First-principles data

Cl₆NbRb₂ [Fm-3m, No. 225] by optB88-vdW (remark: doubtful: the average over energy may be far from the value at the Fermi level itself, and can even change the other way) => density of electronic states g(E) within roughly 0.4 eV on either side of the Fermi level 0.802 states/eV per atom
IrNiSe₄ [C2/m, No. 12], v(Ir)× defect, 36-atom simulation cell by HSE06+D3(BJ) => density of electronic states g(E) within roughly 0.4 eV on either side of the Fermi level 0.291 states/eV per atom
δ-Al₃Ni₂, Ge(Ni) defect, substitution level 1/12 by vdW-DF3-opt2 => density of electronic states g(E) within roughly 0.4 eV on either side of the Fermi level 0.227 states/eV per atom
AlGaPt₂Sr [I-4m2, No. 119] by HSE06 => density of electronic states g(E) within roughly 0.4 eV on either side of the Fermi level 0.379 states/eV per atom
PtZr₅ [Cmmm, No. 65] by PBEsol => density of electronic states g(E) within roughly 0.4 eV on either side of the Fermi level 1.129 states/eV per atom
Al₆CoNi₃Ru₂ [P3m1, No. 156], v(Ni)× defect (site 1 of 3), 36-atom simulation cell by rev-vdW-DF2 => density of electronic states g(E) within roughly 0.4 eV on either side of the Fermi level 0.447 states/eV per atom
AlAs₂B₃P₂ [P3m1, No. 156], v(As)× defect (3-fold site), 32-atom simulation cell by PBEsol => density of electronic states g(E) within roughly 0.4 eV on either side of the Fermi level 0.157 states/eV per atom
Hf₅N₂Zr₂ [C2/m, No. 12] by r2SCAN => density of electronic states g(E) within roughly 0.4 eV on either side of the Fermi level 0.805 states/eV per atom
Hf3TiN4 [Cmmm] by SCAN => density of electronic states g(E) within roughly 0.4 eV on either side of the Fermi level 0.362 states/eV per atom
NiRh₂Sc [P4/mmm, No. 123], Cu(Ni) defect, substitution level 1/8 by HSE06 => density of electronic states g(E) within roughly 0.4 eV on either side of the Fermi level 0.715 states/eV per atom
TiGaAl [I41/amd], Zr substituting for Ti, 1 in 8 by r2SCAN => density of electronic states g(E) within roughly 0.4 eV on either side of the Fermi level 0.402 states/eV per atom
TiNb2N3 [P-6m2], neutral Nb vacancy (site 3 of 3), 48-atom cell by r2SCAN => density of electronic states g(E) within roughly 0.4 eV on either side of the Fermi level 0.353 states/eV per atom
orthorhombic BiMnO₃ by LDA => density of electronic states g(E) within roughly 0.4 eV on either side of the Fermi level 0.230 states/eV per atom, spin polarization around the Fermi energy 34.68 %, maximum atom-resolved spin moment 3.531 μ_B [measured: BiMnO3 (monoclinic perovskite, C2): ordered moment = 3.2 μB (for Mn, 20 K, neutron powder diffraction)]
MoPdPt₆ [P4/mmm, No. 123], v(Mo)× defect, 32-atom simulation cell by HSE06 => density of electronic states g(E) within roughly 0.4 eV on either side of the Fermi level 0.773 states/eV per atom
GaIn₃Rh₃ [R-3m, No. 166], Ag(In) defect, 8.33% Ag doping by PBEsol => density of electronic states g(E) within roughly 0.4 eV on either side of the Fermi level 0.479 states/eV per atom
Pd₅Si [Cmcm, No. 63], v(Pd)× defect (next to 2 Si), 36-atom simulation cell by HISS => density of electronic states g(E) within roughly 0.4 eV on either side of the Fermi level 0.412 states/eV per atom
Mo2V2S5Se3 [Pm] by SG4 => density of electronic states g(E) within roughly 0.4 eV on either side of the Fermi level 0.537 states/eV per atom
Co₆Ge₂Si [P-62m, No. 189] by optB88-vdW => density of electronic states g(E) within roughly 0.4 eV on either side of the Fermi level 1.307 states/eV per atom, spin polarization around the Fermi energy -53.47 %, maximum atom-resolved spin moment 0.944 μ_B
ordered V₃Sn₀.₅Ge₀.₅ [Pm-3, No. 200], Zn(Ge) defect, substitution level 1/4 by PBEsol => density of electronic states g(E) within roughly 0.4 eV on either side of the Fermi level 1.332 states/eV per atom
IrMg₂Si₂ [P4/mbm, No. 127], v(Si)× defect, 40-atom simulation cell by r2SCAN => density of electronic states g(E) within roughly 0.4 eV on either side of the Fermi level 0.227 states/eV per atom
In2AlSb3 [Cmc21] by HSE06 => density of electronic states g(E) within roughly 0.4 eV on either side of the Fermi level 0.287 states/eV per atom
CuPd₂Sn [P4/mmm, No. 123] by r2SCAN => density of electronic states g(E) within roughly 0.4 eV on either side of the Fermi level 0.398 states/eV per atom
Ca₂IrO₆Rh [C2/m, No. 12] by r2SCAN-L => density of electronic states g(E) within roughly 0.4 eV on either side of the Fermi level 0.580 states/eV per atom, maximum atom-resolved spin moment 0.000 μ_B
CGe₆ [R3m, No. 160] by r2SCAN+rVV10 => density of electronic states g(E) within roughly 0.4 eV on either side of the Fermi level 0.079 states/eV per atom